RPBE//r²SCAN+rVV10 gives the reaction O-Si(SiCl3)Cl2* + iPrOH → O-Si(SiCl3)Cl(OiPr)* + HCl (co-reactant's ligand exchange; following O-H* + Si2Cl6 → O-Si(SiCl3)Cl2* + HCl; the grafted Si is bonded to one O of the surface; SiCl3 = trichlorosilyl) on α-cristobalite SiO2(101) with a single-silanol surface concentration of 4.9 × 10¹⁴ cm⁻² (1.63 nm² cell) (remark: not checked against measurements) an adsorption energy E_ads of the reactant (negative = exothermic) of -0.06 eV, a reaction energy from separated reactants to separated products of 0.00 eV, a reaction energy ΔE from non-interacting reactants to adsorbed products, desorption not included of -0.17 eV and a desorption energy E_des of the gaseous product of 0.17 eV.